## amorphous indium gallium zinc oxide with an atomic ratio of In:Ga:Zn = 1:3:6, O atom (of a hydroxyl; neighbours Zn at 1.94 Å (which has 4 O), Zn at 2.03 Å (5 O), Zn at 2.07 Å (4 O); H at 1.020 Å; 1.02 Å from the defect) at interstitial H (charge +1; as a hydroxyl; nearest metals Zn at 2.2 Å, Zn at 2.4 Å, Zn at 2.4 Å, Ga at 2.6 Å and Zn at 2.8 Å)
r²SCAN results
remark: such values missed their lab check; a learned potential made the glass; includes a lasting rearrangement of the glass
NQCC C_Q for ¹⁷O: -2.62 MHz
quadrupolar asymmetry parameter ηQ: 0.44

## dissociation of adsorbed NH into adsorbed H and N on Si-terminated tetragonal MoSi2(112)
RPBE//rev-vdW-DF2 results
activation energy from the adsorbed reactant: 1.28 eV

## amorphous Si2N2O with 1.7 NH2, 3.4 OH and 3.4 NH per nm², etch step (*NH)2(*O)Si(OH) + HCl(g) → (*NH)(*O)SiCl(OH) + *NH2 (HCl breaking the Si-N back bond), at the Si that starts bonded to O at 1.62, O at 1.66, N at 1.70 and N at 1.73 Å, whose 1.73 Å bond breaks, 1.18 nm² cell
HSE06-D3(BJ)//r²SCAN+rVV10 results
remark: its edge-sharing tetrahedra may be unusually reactive; one patch of a glass that a learned potential made; one site of one small amorphous model; the surface is metastable, as it has a lower form
theoretical E_gap (thin slab, incl. surface states, products adsorbed): 4.97 eV

## hydrogenated amorphous silicon carbonitride (SiCN:H) with 39% H (modelled as Si36N22C28H54), reaction Si-CH3 + H2O → Si-OH + CH4 of one molecule with one Si-CH3 bond, at one 1.86 Å bond picked as typical, with the attacked Si bonded to 2 N and 2 C, and the leaving C to 3 H and 1 Si at angles of 110°, 110° and 113° to the bond
r²SCAN+rVV10 results
remark: this method missed its lab check on reaction energies; the glass is a bond-switching model
G(products) − G(reactants) at 25 °C with the by-product in the gas phase and each gas at 1 bar: -1.15 eV
G(products) − G(reactants) at 400 °C with the by-product in the gas phase and each gas at 1 bar: -1.10 eV
G(products) − G(reactants) at 900 °C with the by-product in the gas phase and each gas at 1 bar: -1.01 eV

## reaction Rh(EtCp)(CO)2(g) + 41/2 O3(g) → Rh(s) + 9 CO2(g) + 41/2 O2(g) + 9/2 H2O(g)
rev-vdW-DF2 results
remark: this method missed its lab check, putting depositions too far uphill
reaction energy from total electronic energies: -70.02 eV
free energy change of the reaction at 200 °C, 1 bar of each gas: -78.05 eV
free energy change of the reaction at 300 °C, 1 bar of each gas: -79.81 eV
free energy change of the reaction at 400 °C, 1 bar of each gas: -81.52 eV

## bare TiN(100), reaction Ru(PhEt)(Et-chd) → Ru(PhEt)* + Et-chd* (Ru(PhEt)(Et-chd) = (1-ethyl-1,4-cyclohexadiene)(ethylbenzene)ruthenium) at a full inhibitor layer of bis(dimethylamino)dimethylsilane (bound by SiMe2(NMe2)2 → SiC4H12N* + C2H6N*; 1.1 per nm²), less one molecule per cell,, 1.78 nm² cell, gas at 10 Pa
transition-state theory on r²SCAN+rVV10 results
remark: not checked against measurements; from a constrained structure, not a true saddle; its electronic state is in doubt; with estimated vibrations
activation energy of the reaction from the adsorbed state, from the local Arrhenius slope at 250 °C: 0.83 eV
log10 of the prefactor of the reaction from the adsorbed state in s⁻¹ at 250 °C: 13.1
log10 of the first-order rate constant for reaction of the adsorbed species, in s⁻¹, at 250 °C: 5.1
base-10 logarithm of the reverse rate coefficient in s⁻¹ at 250 °C: -3.6
log10 of the reactive sticking coefficient at 250 °C: -1.5

## the gas-phase reaction AlH2(NHtBu) → AlH2(NH2) + Me2C=CH2
CCSD(T)//PBE0-D3(BJ) results
remark: not checked against measurements
HTS − H_reactants at 298 K, single step: 315.0 kJ mol⁻¹

## SrTiO3/SrZrO3 superlattice (perovskite structure, (111) orientation), 1/3 cation-plane sequence, zero-stress P21/c structure, pseudocubic axis convention a ≤ b ≤ c
PBEsol results
remark: the same calculation in r2SCAN+rVV10 missed its lab check; omits the quantum motion that keeps real SrTiO3 non-polar
soft-mode frequency ωs in the a direction: 113 1/cm
frequency of the soft mode polarized along b: 97 1/cm
frequency of the c-polarised soft phonon: 97 1/cm
fraction of the a-axis ionic permittivity due to the soft mode: 0.32
fraction of the b-axis ionic permittivity due to the soft mode: 0.10
soft-mode fraction of the ionic dielectric constant along c: 0.10

## α-aluminum oxide [No. 167], magnesium at the aluminum position paired with a vacant oxygen site, ground-state structure at each charge state q
DD-r²SCAN results
remark: not checked against measurements
lowest principal value of the elastic dipole tensor for q = +1, EF = E_VBM (positive = expansive): 4.0 eV
P2 (principal elastic dipole components ordered P1 ≤ P2 ≤ P3, positive = expansive), q = +1, EF = E_VBM: 8.9 eV
P_max(q = +1, EF = E_VBM), largest eigenvalue of the elastic dipole tensor (positive = expansion): 14.5 eV

## bare Ru(0001) surface, bis(ethylcyclopentadienyl)ruthenium adsorbed on a full inhibitor layer of acetylacetone (enol) (bound by Hacac → C5H7O2* + ½ H2; 2.5 per nm²), supercell area of 1.57 nm²
transition-state theory on optB88-vdW//r²SCAN+rVV10 results
remark: not checked against measurements; with estimated vibrations
Arrhenius E_des for intact molecular desorption at 250 °C: 1.05 eV
log10 k_des (k_des in s⁻¹) for desorption of the intact molecule at 150 °C: 5.7
log10 k_des (k_des in s⁻¹) for desorption of the intact molecule at 250 °C: 8.1
log10 k_des (k_des in s⁻¹) for desorption of the intact molecule at 350 °C: 9.7

## c-CH2CH2CH2CH2CH2CH/Mo(111)
rev-vdW-DF2 results
remark: this method missed its lab check
reaction energy of formation from gaseous CH4 and gaseous H2: 3.48 eV

## bond cleavage in Ta(NH2)F5* yielding Ta(NH2)F4* + F* on ε-TaN(10-11) terminated by N atoms
r²SCAN+rVV10//rev-vdW-DF2 results
remark: the same calculation in rev-vdW-DF2 missed its lab check; a bond is so stretched that an adsorbate may be little more than its pieces; the path may not begin at the reactant's pose; the saddle is mainly another motion than the bond's breaking
activation energy from the adsorbed reactant: 0.24 eV

## Br2(ads) on clean Cu(111), coverage 1.14 per nm², reacted: split into 2 × Br (on Cu), 1 Br-Br bond opened
r²SCAN+rVV10 results
remark: this method missed its lab check
adsorption energy with surface reaction, referenced to the gas-phase molecule (exothermic negative): -4.33 eV

## gas-phase dissociation SbCl2(NMe2) → SbCl(NMe2) + Cl
PBE0-D3(BJ)//ωB97X-D3(BJ) results
remark: not checked against measurements
0 K bond dissociation energy: 3.50 eV

## single oxygen vacancy near the interface between (100)-oriented orthorhombic Hf0.5Zr0.5O2 and the amorphous Al2O3 beneath it, 0.7 Å into the amorphous Al2O3 from interface 1, total charge +2, reaction: H in the O vacancy + H on a nearby anion → the vacancy + H2
r²SCAN results
remark: one path at one site in one model; not checked against measurements
backward barrier: 0.20 eV

## bond cleavage in C2H5* yielding CH3* and CH2* on the Sc/Si-terminated (010) facet of ScSi (axes chosen so that c < a < b)
harmonic transition-state theory on r²SCAN+rVV10//rev-vdW-DF2 results
remark: the same calculation in rev-vdW-DF2 missed its lab check on barriers
log10 of the rate constant of the forward reaction in s⁻¹ at 200 °C: -8.3
log10 of the rate constant of the forward reaction in s⁻¹ at 300 °C: -4.4
log10 of the rate constant of the forward reaction in s⁻¹ at 400 °C: -1.6

## glassy InGaZnO4, Zn atom (bonded to 5 O; 3.67 Å from the defect) at an O vacancy (charge 0; the missing O was bonded to 2 In and 2 Ga; nearest metals In at 1.6 Å, Ga at 2.0 Å, Ga at 2.4 Å, In at 2.6 Å and Zn at 2.9 Å)
r²SCAN results
remark: not checked against measurements; a learned potential made the glass; with the core hole its sign may differ
ΔEB(Zn 1s, initial state) with respect to the pristine-film Zn average: -0.34 eV
Zn 1s BE shift (initial state only, same atom, defective minus pristine): 0.08 eV

## H2O(a) → OH(a) + H(a) on Al3Sc(111)-Al/Sc
rev-vdW-DF2 results
remark: not checked against measurements
energy of reaction with all species adsorbed separately: -1.19 eV

## freestanding HfO2 membrane with (001) faces and 6 cation layers, derived from the polar oIII polymorph (Pca2_1), P along c, 1 F⁻ added to the P+ surface and 1 H⁺ to the P− surface per 26 Å²
HSE06 on r²SCAN+rVV10 geometries results
remark: not checked against measurements; sensitive to the arrangement of H; the k-mesh can miss a band edge
ionisation potential at the positive polar surface: 7.12 eV
ionisation energy at the polarisation's negative face: 7.14 eV
E_vac − E_CBM at the positive polar face: 2.10 eV
electron affinity (negative polarization face): 2.12 eV
theoretical electronic band gap (counting any surface states): 5.02 eV

## cubic gallium(III) arsenide, vacant gallium site paired with a hydrogen interstitial defect, charge 0, spin 1, about Cs symmetry, nucleus: As with 3 Ga at 2.44 to 2.47 Å, 3.68 Å from the atom with the most spin
DD-PBE0 on HSE06 geometries results
remark: the ground state is unsure; the isotropic part lacks core polarization
⁷⁵As isotropic hyperfine coupling constant a_iso: 161 MHz
⁷⁵As anisotropic hyperfine constant b (A∥ = a + 2b): 29.8 MHz

## rutile TiO2 with 1 Ti replaced by In and 1 O by Cl in a supercell of 8 formula units, T = 0 K, single domain, strain fixed at the zero-stress geometry, most favorable configuration found, SG Cm, ideal rutile cell axes, a ≤ b
PBEsol results
remark: the same calculation in r2SCAN+rVV10 missed its lab check; seems to include a switch that may be irreversible; the cell is polar, so this may be a frozen ferroelectric's response; undoped rutile TiO2 comes out much too soft
ΔD/(ε0 ΔE) along a between E = ±1 MV/cm: 106
induced dipole moment per unit volume along a at 1 MV/cm (stiffer bias polarity): 6.47 μC/cm2
stored energy density at 1 MV/cm along a (stiffer field polarity): 2.93 J/cm³
polarization change ΔP along a under 1 MV/cm applied in the dielectrically softer sense: 12.04 μC/cm2
energy storage density at 1 MV/cm along the a axis, in the softer sense: 3.07 J/cm³

## quartz (silicon dioxide) [No. 154], fluorine at the oxygen position paired with tin at the silicon position, charge +1, atom: F with 1 Si at 1.61 Å, part of the defect
PBEsol ΔSCF on r²SCAN geometries results
remark: such values missed their lab check, which had only other elements
F 1s binding energy minus that of fluorine substituting for oxygen in charge state +1: -2.63 eV

## cubic yttrium gallium carbide Y3GaC [No. 221], r2SCAN-relaxed structure
HSE06 + Boltzmann transport with a constant relaxation time results
remark: the same calculation in r2SCAN missed its lab check on Hall coefficients for a constant mean free path; its Fermi surface is small, so slight doping could change this greatly
ordinary low-field Hall coefficient RH at 295 K (negative for electrons): -260 ×10⁻¹⁰ m³/C

## Mo5Si3(110) surface reaction of H2O* with O* to yield 2 OH* (terminating layer Si)
harmonic transition-state theory on optB88-vdW//rev-vdW-DF2 results
remark: the same calculation in rev-vdW-DF2 missed its lab check on barriers
log10(kf/s⁻¹) at 200 °C, per site at unit coverages: 8.1
log10(kf/s⁻¹) at 300 °C, per site at unit coverages: 8.7
log10(kf/s⁻¹) at 400 °C, per site at unit coverages: 9.2
common logarithm of the rate constant of the back reaction in s⁻¹ per site, at 300 °C and unit coverages: 6.2

## amorphous indium gallium zinc oxide with an atomic ratio of In:Ga:Zn = 4:2:3, O atom (bonded to 2 In, 1 Ga and 1 Zn; 3.90 Å from the defect) at an O vacancy holding two H (charge 0; as two H on metals; the missing O was bonded to 3 In; nearest metals In at 1.9 Å, In at 2.2 Å, In at 2.3 Å, Zn at 2.9 Å and Zn at 3.2 Å)
r²SCAN results
remark: not checked against measurements; a learned potential made the glass; with the core hole its sign may differ
ΔEB(O 1s, initial state) with respect to the pristine-film O average: 0.17 eV
O 1s BE shift (initial state only, same atom, defective minus pristine): -0.04 eV

## bare Pt(111) surface, reaction BuPO3H2 → O2P(OH)Bu* + H* (by O-H scission; BuPO3H2 = butylphosphonic acid), cell footprint 1.07 nm², gas pressure set to 10 Pa
transition-state theory on r²SCAN+rVV10 results
remark: this method missed its lab check on sticking probabilities; assumes that the H is carried off; its electronic state is in doubt
common logarithm of the net per-site reaction rate in s⁻¹ at 150 °C, competition from other reactions ignored: 4.3
common logarithm of the net per-site reaction rate in s⁻¹ at 250 °C, competition from other reactions ignored: 4.3
common logarithm of the net per-site reaction rate in s⁻¹ at 350 °C, competition from other reactions ignored: 4.3
common logarithm of the net per-site reaction rate in s⁻¹ at 450 °C, competition from other reactions ignored: 4.2

## gas-phase dissociative ionization e⁻ + AlH(NHMe) → AlH + NHMe⁺ (rearranged) + 2 e⁻
B2GP-PLYP-D3(BJ)//ωB97X-D3(BJ) results
remark: not checked against measurements
thermochemical threshold at 0 K: 8.76 eV

## pristine Ir(111), O atom (bonded to C, and to Ir of the surface) of intact adsorbed COS, surface coverage 0.98 nm⁻²
r²SCAN+rVV10 results
remark: at best metastable, as a reacted form is lower
O-C bond distance: 1.22 angstrom
interatomic distance of the O-Ir bond (adsorbate to substrate): 2.26 angstrom
Δz above the uppermost heavy atom of the adsorbate-free surface: 2.2 angstrom

## cubic zinc-blende AlN with 4.17% of the cations substituted by Mg and 4.17% by Si, relaxed lattice parameters and positions (zero stress), one Al44Mg2Si2N48 SQS, no configurational averaging
r²SCAN+rVV10 results
remark: not checked against measurements
a-axis lattice constant: 4.369 angstrom

## pristine Al(111), surface Al atom (bonded to 8 Al, and to O of the adsorbate; 0.3 Å above the adsorbate-free surface's top heavy atom) beside intact adsorbed acetylacetone (enol), surface coverage 0.91 nm⁻²
PBEsol ΔSCF on r²SCAN+rVV10 geometries results
remark: its lab check passed, but had no case like this
BE(Al 2p3/2) relative to the Fermi edge with single-line experimental calibration: 72.97 eV
ΔBE(Al 2p3/2) vs. the substrate peak: 0.32 eV

## amorphous indium gallium zinc oxide with an atomic ratio of In:Ga:Zn = 3:1:1, O atom (neighbours In at 2.03 Å (which has 4 O), In at 2.11 Å (6 O), In at 2.11 Å (6 O)), quenched, defect-free, sample ID 3, 1 eV broadening applied, energy calibrant: measured ZnO peak
r²SCAN with a full core hole results
remark: not checked against measurements; a learned potential made the glass
O K-edge XANES peak height (absolute cross section, peak 1 of 3): 0.95 Mb
O K-edge absorption cross section at the 2nd of 3 peaks: 0.61 Mb
peak absorption cross section σ_peak at the oxygen K edge (3rd peak out of 3): 0.90 Mb

## gas-phase dissociative ionization e⁻ + GaMe3(PH3) → GaMe3 + PH3⁺ + 2 e⁻
B2GP-PLYP-D3(BJ)//ωB97X-D3(BJ) results
remark: not checked against measurements
thermochemical threshold at 0 K: 10.03 eV